Computed values

Calculations on the gas-phase reaction In(NMe2)3 + NH3 → In(NH2)(NMe2)2 + HNMe2 with ωB97M-V//PBE0-D3(BJ) (remark: not checked against measurements; the saddle lies below the separated products; the reactants first form a complex; the barrier from the reactants' complex may be much higher) yield a HTS − ΣH(separated reactants) at 298 K, one step of -20.1 kJ/mol, a single-step Gibbs energy of the transition state relative to separated reactants at 298 K and 1 bar of 26 kJ/mol, a single-step Gibbs energy of the transition state relative to separated reactants at 500 K and 1 bar of 57 kJ/mol and a single-step Gibbs energy of the transition state relative to separated reactants at 700 K and 1 bar of 87 kJ/mol.
Calculations on the gas-phase reaction SiH2(NH2Me) → SiH2 + MeNH2 with PBE0-D3(BJ) (remark: not checked against measurements) yield a bond dissociation enthalpy at 298 K of 141.9 kJ/mol and an entropy change of the reaction at 298 K and 1 bar of 145 J/(mol K).
Calculations on an O vacancy near the interface of Hf0.5Zr0.5O2/SiO2 on the (001) surface of Si (1.8 Å into the amorphous Hf0.5Zr0.5O2 from interface 3, the second interface of SiO2 with Hf0.5Zr0.5O2, at a site bonded to 1 Hf + 1 Si) with DFT (r2SCAN) (remark: one site in one model; a metastable level in HSE06; not converged with the cell's size; a lower structure may be missing; the same calculation in HSE06 missed its lab check) yield an Et − Ev (+2/+1), Si of 0.44 eV.
With DFT (LDA), we obtain for polar orthorhombic (Pca21) ZrO2 with Nb on 12.5% of the cation sites and compensating vacancies on 3.12% of the cation sites (stress-free, one quasi-random Zr27Nb4O64 cell, single domain, axis 1 the long one and 3 along the polarization as counted from fluorite) (remark: not checked against measurements) an elastic modulus C44 of 79 GPa, an elastic modulus C55 of 87 GPa and an elastic modulus C66 of 123 GPa.
Calculations on the Au_C defect in cubic TaC (tantalum monocarbide) in Fm-3m with PBEsol on r2SCAN geometries (remark: not checked against measurements) yield a solution energy of Au relative to bulk Au and diamond of 5.34 eV.
Calculations on an isolated pair of neutral He and Lu atoms (lowest electronic state found, classical scattering by the repulsive part of the potential, by centre-of-mass energy) with scalar-relativistic ωB97M-V (remark: not checked against measurements) yield a diffusion cross-section Q⁽¹⁾ at E = 100 eV of 1.72 Å², a diffusion cross-section Q⁽¹⁾ at E = 300 eV of 0.881 Å², a diffusion cross-section Q⁽¹⁾ at E = 1000 eV of 0.377 Å² and a diffusion cross-section Q⁽¹⁾ at E = 3000 eV of 0.153 Å².
Calculations on a Mo monomer on Au(111) with r2SCAN+rVV10 yield an energy change on swapping places with a surface atom of -1.250 eV.
Calculations on (benzene)(1,3-cyclohexadiene)ruthenium adsorbed on SiOCH, modeled as methylated amorphous SiO2 with 2.8 Si-CH3 and 1.4 OH per nm² (1.45 nm² slab cell, gas phase at 10 Pa) with transition-state theory on optB88-vdW//r2SCAN+rVV10 (remark: not checked against measurements; one patch of a glass that a learned potential made; the slab may have a lower form) yield a log10 θ_mol,eq (fractional, non-reactive) at 250 °C of -5.8.
With scalar-relativistic CCSD(T), we obtain for the O + F system (two neutral atoms in free space) (zero of energy at infinitely separated atoms, lowest electronic state obtained) (remark: not checked against measurements) a V(r = 0.3 Å) of 771.1 eV, a V(r = 0.35 Å) of 535.0 eV, a V(r = 0.4 Å) of 374.5 eV, a V(r = 0.45 Å) of 264.9 eV, a V(r = 0.5 Å) of 188.0 eV and a V(r = 0.6 Å) of 95.31 eV.
With r2SCAN+rVV10, we obtain for the etch step (*Si)SiF3 + F2(g) → *SiF + SiF4(g) (F2 breaking the last Si-Si back bond; once the site has reacted with 2 F2) on Si0.5Ge0.5(100)-(2×1), with one F on each dimer atom (initial bonded neighbors of one Si at the site: F 1.56 Å, F 1.59 Å, F 1.60 Å, Si 2.34 Å, 1.22 nm² slab cell) (remark: one random arrangement of the alloy) a ZPE correction to E_ads before reaction of 0.02 eV and a difference in zero-point vibrational energy between the separated products and the separated reactants of 0.06 eV.
Calculations on the etch step (*Si)2SiF2 → the surface without it + SiF2(g) (SiF2 leaving; once the site has reacted with 1 F2) on (111) surface of silicon with one F atop every top-layer Si atom (1.15 nm² surface cell) with RPBE//r2SCAN+rVV10 (remark: not checked against measurements; an adsorbed atom starts beneath the surface; other bonds change too) yield a ΔE_rxn (to adsorbed products) of 1.61 eV.
With RPBE-D3//r2SCAN+rVV10, we obtain for SiH3(NiPr2) adsorbed on monolayer MoS2 (freestanding) (0.72 intact molecules per nm²) (remark: not checked against measurements) an adsorption energy, defined as E(adsorbate/surface) − E(surface) − E(free adsorbate) of -0.59 eV.
With optB86b-vdW, we obtain for a stack of α-In2Se3-type In2S3 (fourfold side down), α-In2Se3-type In2S3 (fourfold side up) and α-In2Se3-type In2S3 (fourfold side down) (bottom to top) in AbBcA BaCcB CaAbC stacking (stacking order: bottom → top, anions: uppercase) (remark: not checked against measurements) a lattice parameter fixed to that of the isolated monolayer of 3.882 angstrom, a binding energy per pair of adjacent layers of 19.42 meV Å⁻², an electrostatic potential difference (vacuum above minus vacuum below) of -1429.1 mV and an out-of-plane 2D polarization (positive upward) of -12.654 pC/m.
With DFT (r2SCAN), we obtain for an adsorbed Pd atom on Pd-terminated Pd2Si(11-20) (Fe2P structure) (unreconstructed, termination with the lowest surface energy) (remark: this method missed its lab check on pure metals' adatoms; a lower path may exist; this ideal face wouldn't be stable in equilibrium; the crystal distorts easily, so it may depend on the cell) an Em (⊥ [001]) of 1.21 eV.
With transition-state theory with Eckart tunneling on ωB97M-V//ωB97X-D3(BJ), we obtain for the gas-phase silylation AlH(CH3)2 + SiHCl3 → Al(SiCl3)(CH3)2 + H2 (remark: not checked against measurements) a log10 of the high-pressure-limit rate constant (cm³ molecule⁻¹ s⁻¹) at 100 °C of -28.5, a log10 of the high-pressure-limit rate constant (cm³ molecule⁻¹ s⁻¹) at 200 °C of -25.6, a log10 of the high-pressure-limit rate constant (cm³ molecule⁻¹ s⁻¹) at 300 °C of -23.7 and a log10 of the high-pressure-limit rate constant (cm³ molecule⁻¹ s⁻¹) at 400 °C of -22.4.
With ωB97X-D3(BJ), we obtain for the gas-phase metathesis Si(CH3)3(N(CH3)2) + SiH2Cl2 → SiCl(CH3)2(N(CH3)2) + SiH2ClCH3 an entropy change of the reaction at 298 K and 1 bar of 2.5 J/(mol K) and a zero-point energy correction to the reaction enthalpy of 1.4 kJ/mol.
With DFT (r2SCAN), we obtain for a W atom (bonded to 13 W at 2.51 to 3.17 Å; 2.3 Å into the electrode from the electrode's outer plane) in a stack of W(110)–amorphous HfO2–W(110) junction with O added at an areal density of 6.2 nm⁻² (remark: one small model of the interface; the stack has a lower, rebuilt form) a ground-state Bader charge of W of 0.08 e.
Calculations on the reaction AsH3(g) → AsH2* + H* (dissociative adsorption; AsH2 goes to the In atom and H to the P atom) at the two atoms of one dimer (bare In and bare P) on clean InP(001)-2×4 with mixed dimers (2.77 nm² cell) with transition-state theory on ωB97M-V//r2SCAN+rVV10 (remark: r2SCAN+rVV10 missed its lab check on barriers) yield a lg(r/s⁻¹) per free surface site, gas → TS, 1 Torr, 400 °C of -1.9, a lg(r/s⁻¹) per free surface site, gas → TS, 1 Torr, 550 °C of -1.0, a lg(r/s⁻¹) per free surface site, gas → TS, 1 Torr, 700 °C of -0.4, a log10 of the rate coefficient in s⁻¹ for crossing the barrier out of the adsorbed state at 400 °C of 4.2, a log10 of the rate coefficient in s⁻¹ for crossing the barrier out of the adsorbed state at 550 °C of 5.6 and a log10 of the rate coefficient in s⁻¹ for crossing the barrier out of the adsorbed state at 700 °C of 6.6.
With LAK on r2SCAN geometries, we obtain for an O atom (bonded to 1 In, 1 Ga and 1 Zn; to 2 In, 1 Ga and 1 Zn without the defect; 2.71 Å from the defect) at interstitial H (charge -1; as a hydroxyl; nearest metals In at 2.7 Å, In at 2.8 Å, In at 2.9 Å, Ga at 2.9 Å and Ga at 2.9 Å) in amorphous InGaZnO_x (In/Ga/Zn molar ratio 2/1/1) (remark: such values missed their lab check; a learned potential made the glass; metals trap two of the electrons, and in HSE06 such forms are almost never as stable as charge +1; includes a lasting rearrangement of the glass) a ¹⁷O quadrupolar coupling constant C_Q of -3.94 MHz.
Calculations on the gas-phase reaction ZrCpF3 → ZrCpF2 + F with a collision-limit estimate on ωB97M(2)//PBE0-D3(BJ) (remark: not checked against measurements) yield a log10 of an upper bound on the high-pressure rate constant in s⁻¹ at 200 °C of -50.5, a log10 of an upper bound on the high-pressure rate constant in s⁻¹ at 300 °C of -38.6 and a log10 of an upper bound on the high-pressure rate constant in s⁻¹ at 400 °C of -30.2.
Calculations on NHNH* dissociation to NHN* + H* at the (110) surface of molybdenum with optB88-vdW//rev-vdW-DF2 (remark: not checked against measurements) yield a ΔrE for separately adsorbed species of -0.47 eV.
Calculations on orthorhombic CaSi (calcium monosilicide) in Cmcm (off-stoichiometric, +0.2 at.% Si) with r2SCAN + transition-state theory with r2SCAN vibrations (remark: this method missed its lab check on diffusion in compounds; uses lower magnetic states in which it wasn't relaxed; a lower path may exist) yield an activation energy for net-transport (non-tracer) diffusion of whole formula units along the b axis at 300 °C of 1.50 eV, a lg(D∥b/(cm²/s)) for net, non-tracer transport of complete formula units, T = 100 °C of -23.8, a lg(D∥b/(cm²/s)) for net, non-tracer transport of complete formula units, T = 300 °C of -16.7, a lg(D∥b/(cm²/s)) for net, non-tracer transport of complete formula units, T = 400 °C of -14.8, a pre-exponential factor of the net-transport (non-tracer) diffusion coefficient of whole formula units along the b axis of 0.0003 cm²/s and a pressure-derived activation volume Va of the formula-unit mass-transport diffusivity (non-tracer), along [010] of 1.25 atomic volumes.
With DFT (r2SCAN), we obtain for the N_Si defect in beta-trisilicon tetranitride (charge +2, Cs symmetry, local vibrational mode: the 4th highest of 4, mostly of atoms other than the defect's N, in a phonon gap) a fraction of the mode's kinetic energy on one N atom 1.37 Å from the defect N atom of 0.21, a fraction of the mode's kinetic energy on one N atom 1.36 Å from the defect N atom of 0.20, a fraction of the mode's kinetic energy on one N atom 1.35 Å from the defect N atom of 0.08, a squared amplitude of the normalized mass-weighted eigenvector on a nearby N atom (larger value of 2 such atoms) of 0.08, a fraction of the mode's kinetic energy on a nearby N atom (smaller contribution of 2 such atoms) of 0.05 and a fractional contribution of the defect's nitrogen atom to the kinetic energy of the mode of 0.02.
Calculations on SiH3F* → SiH3* + F* on the Si-terminated (10-11) surface of hexagonal MoSi2 with harmonic transition-state theory on r2SCAN+rVV10//rev-vdW-DF2 (remark: the same calculation in rev-vdW-DF2 missed its lab check on barriers) yield a base-10 logarithm of the forward reaction rate constant in s⁻¹ at 200 °C of 3.5, a base-10 logarithm of the forward reaction rate constant in s⁻¹ at 300 °C of 4.8, a base-10 logarithm of the forward reaction rate constant in s⁻¹ at 400 °C of 5.8, a log10 of the reverse rate constant in s⁻¹ at 300 °C, per site at unit coverages of -1.4 and a log10 of the reaction probability per incident gas molecule at 300 °C of -7.8.
With DFT (r2SCAN), we obtain for cubic Rh (metallic rhodium) in Fm-3m (hydrostatic tensile loading) (remark: run without spin, though a magnetic state lies lower at the highest stress; past the first instability in r2SCAN) a min. phonon freq. (10% avg. linear strain, small-supercell q-points, excl. Γ acoustic modes, imaginary if < 0) of -1.27 THz.
With B2GP-PLYP-D3(BJ)//ωB97X-D3(BJ), we obtain for gas-phase negative ion formation via e⁻ + RuClBr2 → RuBr2 + Cl⁻ (remark: not checked against measurements) a thermodynamic threshold energy at 0 K of -0.93 eV.
With PBEsol ΔSCF on r2SCAN+rVV10 geometries, we obtain for a C atom (bonded to 2 H and C, and to O of the surface) of intact adsorbed C2H4 on clean a-InGaZnO4 slab (at a coverage of 0.86/nm²) (remark: its lab check passed, but had no case like this; one small patch, and a learned potential made the glass; a bond of the surface opens) an EB(C 1s) (adsorbate-free surface E_vac = 0, calibrated to one experimental line) of 291.57 eV.
Calculations on the gas-phase dissociative ionization e⁻ + GaMe(SH) → GaMe + SH⁺ + 2 e⁻ with ωB97M-V//ωB97X-D3(BJ) (remark: not checked against measurements) yield a thermodynamic threshold energy at 0 K of 12.37 eV.
With ωB97M-V//ωB97X-D3(BJ), we obtain for gaseous TiF3Cl (name: chlorotrifluorotitanium) a Cl 3p weight in the hole orbital created by vertical ionization of 90 %, a F 2p weight in the hole orbital created by vertical ionization of 5 %, a Ti 3d weight in the hole orbital created by vertical ionization of 5 % and an RMS radius of the orbital vacated by vertical ionization of 1.3 angstrom.
With hybrid DFT (HSE06), we obtain for tetragonal (P42/nmc) HfO2 with Al on 12.5% of the cation sites, Ti on 6.25% of the cation sites and compensating vacancies on 3.12% of the O sites (stress-free, one quasi-random Hf26Al4Ti2O62 cell) (remark: not checked against measurements; the tetragonal cell is distorted, and is tetragonal only on average) a computed band-gap energy (counting any defect levels) of 4.82 eV.
Calculations on LiRh3 in Imm2 (axes a < c < b) with PBEsol + Boltzmann transport with electron-phonon scattering (remark: the same calculation in r2SCAN missed its lab check on Hall coefficients for a constant mean free path; so anisotropic that a polycrystal's value can lie far from the mean) yield an ordinary Hall coefficient R0 at 295 K in a weak field parallel to a (negative for electron-like carriers) of 1.13 ×10⁻¹⁰ m³/C, an ordinary low-field Hall coefficient RH for B ∥ b at 295 K (negative for electrons) of 1.21 ×10⁻¹⁰ m³/C, a low-field ordinary Hall coefficient RH at 295 K for B ∥ c of 1.67 ×10⁻¹⁰ m³/C, an orientationally averaged weak-field ordinary Hall coefficient at 295 K of 1.34 ×10⁻¹⁰ m³/C and a μ_Hall (295 K, e-ph scattering only, from direction-averaged quantities) of 12 cm² V⁻¹ s⁻¹.
With ωB97X-D3(BJ), we obtain for gaseous BMe(PH3)⁻ (doublet, anion of: methyl(phosphine)boron) a net atomic charge of boron in the Hirshfeld scheme of -0.51 e, a charge on the methyl ligand from Hirshfeld population analysis of -0.28 e, a phosphine Hirshfeld charge of -0.21 e, a Hirshfeld ρs(B) of 0.48, a Hirshfeld spin population ρs(CH₃) of 0.09 and a net spin on coordinated PH₃ by Hirshfeld partitioning of 0.43.